Computed values

a-In–Ga–Zn–O with cation ratio In:Ga:Zn = 3:2:1, O atom (bonded to 1 In and 2 Ga at 1.79 to 2.12 Å) (the lower in coupling of 2 such), defect-free, quenched sample 4
functional: LAK on r2SCAN geometries
remark: such values missed their lab check; a learned potential made the glass
quadrupole coupling C_Q of ¹⁷O: 4.98 MHz

glassy Ga₂O₃, O atom (bonded to 3 Ga; 2.78 Å from the defect) at interstitial H (charge -1; as a hydroxyl; nearest metals Ga at 2.4 Å, Ga at 2.5 Å, Ga at 2.7 Å, Ga at 2.7 Å and Ga at 2.8 Å)
functional: DFT (r2SCAN)
remark: such values missed their lab check; a learned potential made the glass; metals trap two of the electrons
quadrupole coupling C_Q of ¹⁷O: 5.50 MHz
field-gradient asymmetry η: 0.37

amorphous oxide of Ga and Zn in the atomic ratio 1:1, O atom (bonded to 3 Ga and 1 Zn; 2.52 Å from the defect) at an O vacancy (charge +2; the missing O was bonded to 2 Ga and 1 Zn; nearest metals Zn at 1.8 Å, Ga at 2.0 Å, Ga at 2.4 Å, Ga at 3.0 Å and Zn at 3.2 Å)
functional: DFT (r2SCAN)
remark: such values missed their lab check; a learned potential made the glass
quadrupole coupling C_Q of ¹⁷O: 4.26 MHz
field-gradient asymmetry η: 0.52

amorphous In-Zn oxide (In:Zn = 1:2), O atom (bonded to 2 In and 2 Zn; 3.25 Å from the defect) at an O vacancy (charge +2; the missing O was bonded to 3 In and 1 Zn; nearest metals In at 2.2 Å, Zn at 2.2 Å, In at 2.5 Å, In at 2.5 Å and Zn at 3.2 Å)
functional: LAK on r2SCAN geometries
remark: such values missed their lab check; a learned potential made the glass; includes a lasting rearrangement of the glass
quadrupole coupling C_Q of ¹⁷O: -3.02 MHz

amorphous oxide of In and Ga in the atomic ratio 2:1, O atom (bonded to 3 In and 2 Ga; 3.36 Å from the defect) at an O vacancy (charge 0; the missing O was bonded to 2 In and 2 Ga; nearest metals Ga at 1.6 Å, Ga at 1.7 Å, In at 2.6 Å, In at 2.8 Å and Ga at 3.4 Å)
functional: HSE06 on r2SCAN geometries
remark: such values missed their lab check; a learned potential made the glass; includes a lasting rearrangement of the glass
quadrupole coupling C_Q of ¹⁷O: 2.30 MHz

a-In–Ga–Zn–O with cation ratio In:Ga:Zn = 2:1:1, O atom (bonded to 3 In and 1 Ga; 2.96 Å from the defect) at an O vacancy (charge 0; the missing O was bonded to 1 In, 2 Ga and 1 Zn; nearest metals Ga at 1.6 Å, Ga at 1.6 Å, In at 2.2 Å, Zn at 2.4 Å and In at 3.7 Å)
functional: LAK on r2SCAN geometries
remark: such values missed their lab check; a learned potential made the glass
quadrupole coupling C_Q of ¹⁷O: -1.34 MHz

amorphous Ga-Zn oxide (Ga:Zn = 1:2), O atom (bonded to 1 Ga and 3 Zn; 3.30 Å from the defect) at an O vacancy holding one H (charge +1; as H on metal; the missing O was bonded to 1 Ga and 2 Zn; nearest metals Ga at 1.7 Å, Zn at 1.9 Å, Zn at 3.3 Å, Zn at 3.3 Å and Ga at 3.3 Å)
functional: LAK on r2SCAN geometries
remark: such values missed their lab check; a learned potential made the glass
quadrupole coupling C_Q of ¹⁷O: -1.52 MHz

a-In–Ga–Zn–O with cation ratio In:Ga:Zn = 3:1:1, O atom (bonded to 3 In and 1 Zn; 2.91 Å from the defect) at interstitial H (charge -1; as a hydroxyl; nearest metals In at 2.7 Å, In at 2.7 Å, In at 2.7 Å, In at 2.8 Å and Ga at 3.1 Å)
functional: LAK on r2SCAN geometries
remark: such values missed their lab check; a learned potential made the glass; metals trap two of the electrons, and in HSE06 such forms are almost never as stable as charge +1; includes a lasting rearrangement of the glass
quadrupole coupling C_Q of ¹⁷O: 3.28 MHz

a-In–Ga–Zn–O with cation ratio In:Ga:Zn = 4:1:1, O atom (bonded to 3 In and 1 Ga; 2.39 Å from the defect) at interstitial H (charge -1; as a hydroxyl; nearest metals In at 2.6 Å, In at 2.7 Å, In at 2.8 Å, Zn at 3.2 Å and In at 3.2 Å)
functional: DFT (r2SCAN)
remark: such values missed their lab check; a learned potential made the glass; it may ionize in a larger cell; metals trap two of the electrons, and in HSE06 such forms are almost never as stable as charge +1
quadrupole coupling C_Q of ¹⁷O: -4.92 MHz
field-gradient asymmetry η: 0.53

a-In–Ga–Zn–O with cation ratio In:Ga:Zn = 1:3:6, O atom (bonded to 1 Ga and 2 Zn; 3.00 Å from the defect) at an O vacancy (charge +2; the missing O was bonded to 1 Ga and 3 Zn; nearest metals Zn at 2.0 Å, Zn at 2.0 Å, Ga at 2.2 Å, Zn at 2.8 Å and Ga at 3.0 Å)
functional: DFT (r2SCAN)
remark: such values missed their lab check; a learned potential made the glass; includes a lasting rearrangement of the glass; the sign means little, as η is near 1
quadrupole coupling C_Q of ¹⁷O: -4.21 MHz
field-gradient asymmetry η: 0.92

amorphous In-Ga-Zn oxide (In:Ga:Zn = 1:4:1), O atom (bonded to 3 Ga; 3.25 Å from the defect) at interstitial H (charge +1; as a hydroxyl; nearest metals Ga at 2.5 Å, Ga at 2.6 Å, Ga at 2.6 Å, Ga at 3.1 Å and Ga at 3.2 Å)
functional: LAK on r2SCAN geometries
remark: such values missed their lab check; a learned potential made the glass
quadrupole coupling C_Q of ¹⁷O: 5.94 MHz

a-In–Ga–Zn–O with cation ratio In:Ga:Zn = 10:1:1, O atom (bonded to 3 In; to 4 In without the defect; 2.51 Å from the defect) at an O vacancy holding two H (charge +2; as one H on metal and a hydroxyl; the missing O was bonded to 2 In and 1 Ga; nearest metals Ga at 1.8 Å, In at 2.0 Å, In at 2.3 Å, In at 3.2 Å and In at 3.5 Å)
functional: HSE06 on r2SCAN geometries
remark: such values missed their lab check; a learned potential made the glass
quadrupole coupling C_Q of ¹⁷O: 5.64 MHz

a-In–Ga–Zn–O with cation ratio In:Ga:Zn = 1:1:4, O atom (bonded to 1 In and 3 Zn; 3.38 Å from the defect) at interstitial H (charge +1; as a hydroxyl; nearest metals Zn at 2.4 Å, Zn at 2.4 Å, Zn at 2.4 Å, Zn at 2.6 Å and In at 2.7 Å)
functional: HSE06 on r2SCAN geometries
remark: such values missed their lab check; a learned potential made the glass; includes a lasting rearrangement of the glass; the sign means little, as η is near 1
quadrupole coupling C_Q of ¹⁷O: -1.59 MHz

amorphous oxide of Ga and Zn in the atomic ratio 5:1, O atom (bonded to 3 Ga at 1.87 to 1.95 Å), defect-free, quenched sample 5
functional: LAK on r2SCAN geometries
remark: such values missed their lab check; a learned potential made the glass
quadrupole coupling C_Q of ¹⁷O: 5.34 MHz

amorphous oxide of In and Zn in the atomic ratio 5:1, O atom (bonded to 4 In at 2.10 to 2.33 Å), defect-free, quenched sample 4
functional: LAK on r2SCAN geometries
remark: such values missed their lab check; a learned potential made the glass
quadrupole coupling C_Q of ¹⁷O: 1.55 MHz

amorphous Ga-Zn oxide (Ga:Zn = 2:1), O atom (bonded to 1 Ga and 2 Zn at 1.82 to 2.03 Å), defect-free, quenched sample 6
functional: r2SCAN with semicore states
remark: such values missed their lab check; a learned potential made the glass
quadrupole coupling C_Q of ¹⁷O: 5.33 MHz

amorphous oxide of In and Ga in the atomic ratio 1:2, O atom (bonded to 1 In and 3 Ga at 1.91 to 2.16 Å), defect-free, quenched sample 5
functional: r2SCAN with semicore states
remark: such values missed their lab check; a learned potential made the glass
quadrupole coupling C_Q of ¹⁷O: -1.85 MHz

a-InGaZnO₄ obtained at a quenching rate of 3 K ps⁻¹, O atom (bonded to 2 In and 2 Zn; 2.86 Å from the defect) at an O vacancy with one H 2.1 Å away (charge -1; as H on metal; the missing O was bonded to 2 In, 1 Ga and 1 Zn; the metals nearest to the vacant site are In at 1.3 Å, In at 2.1 Å, Ga at 2.3 Å, Zn at 2.7 Å and Ga at 3.4 Å)
functional: LAK on r2SCAN geometries
remark: such values missed their lab check; a learned potential made the glass; metals trap two of the electrons, and in HSE06 such forms are almost never as stable as charge +1
quadrupole coupling C_Q of ¹⁷O: 2.86 MHz

a-In–Ga–Zn–O with cation ratio In:Ga:Zn = 1:2:1, O atom (bonded to 1 In, 1 Ga and 1 Zn at 1.83 to 2.13 Å), defect-free, quenched sample 6
functional: LAK on r2SCAN geometries
remark: such values missed their lab check; a learned potential made the glass
quadrupole coupling C_Q of ¹⁷O: 4.40 MHz

a-In–Ga–Zn–O with cation ratio In:Ga:Zn = 2:1:2, O atom (bonded to 2 In, 1 Ga and 1 Zn; 3.94 Å from the defect) at interstitial H (charge -1; as H on metal; nearest metals In at 1.8 Å, Zn at 1.9 Å, Ga at 2.7 Å, Zn at 2.8 Å and In at 3.6 Å)
functional: LAK on r2SCAN geometries
remark: such values missed their lab check; a learned potential made the glass; usually not the lowest form at this charge; includes a lasting rearrangement of the glass
quadrupole coupling C_Q of ¹⁷O: 2.40 MHz

amorphous In-Zn oxide (In:Zn = 2:1), O atom (bonded to 3 In and 1 Zn at 2.18 to 2.28 Å), defect-free, quenched sample 5
functional: r2SCAN with semicore states
remark: such values missed their lab check; a learned potential made the glass
quadrupole coupling C_Q of ¹⁷O: 2.77 MHz

a-In–Ga–Zn–O with cation ratio In:Ga:Zn = 2:3:1, O atom (bonded to 1 In and 2 Ga; 3.28 Å from the defect) at interstitial H (charge +1; as a hydroxyl; nearest metals Zn at 2.5 Å, Ga at 2.6 Å, In at 2.6 Å, In at 2.7 Å and In at 2.7 Å)
functional: HSE06 on r2SCAN geometries
remark: such values missed their lab check; a learned potential made the glass; the sign means little, as η is near 1
quadrupole coupling C_Q of ¹⁷O: -5.53 MHz

amorphous oxide of In and Ga in the atomic ratio 1:1, O atom (bonded to 2 In and 1 Ga; 3.99 Å from the defect) at an O vacancy (charge +2; the missing O was bonded to 2 In and 2 Ga; nearest metals Ga at 2.0 Å, Ga at 2.1 Å, In at 2.4 Å, In at 2.5 Å and Ga at 3.2 Å)
functional: DFT (r2SCAN)
remark: such values missed their lab check; a learned potential made the glass
quadrupole coupling C_Q of ¹⁷O: 4.21 MHz
field-gradient asymmetry η: 0.28

a-In–Ga–Zn–O with cation ratio In:Ga:Zn = 5:1:6, O atom (bonded to 1 In and 2 Zn at 1.92 to 2.06 Å), defect-free, quenched sample 5
functional: r2SCAN with semicore states
remark: such values missed their lab check; a learned potential made the glass
quadrupole coupling C_Q of ¹⁷O: 4.80 MHz

amorphous oxide of In and Ga in the atomic ratio 1:5, O atom (bonded to 3 Ga; 3.16 Å from the defect) at an O vacancy holding one H (charge -1; as H on metal; the missing O was bonded to 3 Ga; nearest metals Ga at 1.8 Å, Ga at 1.8 Å, Ga at 2.6 Å, Ga at 3.4 Å and Ga at 3.5 Å)
functional: LAK on r2SCAN geometries
remark: such values missed their lab check; a learned potential made the glass; metals trap two of the electrons, and in HSE06 such forms are almost never as stable as charge +1; includes a lasting rearrangement of the glass
quadrupole coupling C_Q of ¹⁷O: 4.86 MHz

amorphous Ga-Zn oxide (Ga:Zn = 1:5), O atom (bonded to 4 Zn; 2.71 Å from the defect) at an O vacancy with one H 2.8 Å away (charge -1; as H on metal; the missing O was bonded to 1 Ga and 2 Zn; the metals nearest to the vacant site are Zn at 1.5 Å, Ga at 1.6 Å, Zn at 1.9 Å, Zn at 3.2 Å and Zn at 3.5 Å)
functional: HSE06 on r2SCAN geometries
remark: such values missed their lab check; a learned potential made the glass; metals trap two of the electrons, and in HSE06 such forms are almost never as stable as charge +1
quadrupole coupling C_Q of ¹⁷O: 3.27 MHz

a-In–Ga–Zn–O with cation ratio In:Ga:Zn = 1:3:2, O atom (bonded to 1 In, 1 Ga and 2 Zn; 3.84 Å from the defect) at interstitial H (charge -1; as H on metal; nearest metals Zn at 1.8 Å, In at 2.0 Å, Zn at 2.6 Å, Ga at 2.8 Å and Ga at 2.9 Å)
functional: LAK on r2SCAN geometries
remark: such values missed their lab check; a learned potential made the glass; usually not the lowest form at this charge
quadrupole coupling C_Q of ¹⁷O: 3.43 MHz

amorphous oxide of In and Zn in the atomic ratio 1:1, O atom (bonded to 2 In and 1 Zn; to 3 In and 1 Zn without the defect; 1.62 Å from the defect) at an O vacancy holding two H (charge +2; as one H on metal and a hydroxyl; the missing O was bonded to 2 In and 2 Zn; nearest metals Zn at 1.9 Å, In at 2.1 Å, Zn at 2.6 Å, In at 3.0 Å and In at 3.6 Å)
functional: DFT (r2SCAN)
remark: such values missed their lab check; a learned potential made the glass
quadrupole coupling C_Q of ¹⁷O: 2.97 MHz
field-gradient asymmetry η: 0.60

amorphous In-Zn oxide (In:Zn = 1:3), O atom (bonded to 2 In and 2 Zn at 1.97 to 2.24 Å), defect-free, quenched sample 5
functional: LAK on r2SCAN geometries
remark: such values missed their lab check; a learned potential made the glass
quadrupole coupling C_Q of ¹⁷O: 2.27 MHz

a-In–Ga–Zn–O with cation ratio In:Ga:Zn = 2:1:3, O atom (neighbours Zn at 1.93 Å (which has 4 O), Zn at 2.01 Å (3 O), Zn at 2.07 Å (4 O), In at 2.21 Å (6 O); 3.2 Å from the defect) at interstitial H (charge -1; as H on metal; nearest metals Zn at 1.7 Å, Zn at 1.9 Å, Zn at 2.5 Å, Zn at 2.8 Å and Zn at 3.1 Å)
functional: HSE06 on r2SCAN geometries
remark: such values missed their lab check; a learned potential made the glass; usually not the lowest form at this charge; includes a lasting rearrangement of the glass
quadrupole coupling C_Q of ¹⁷O: 2.63 MHz
field-gradient asymmetry η: 0.55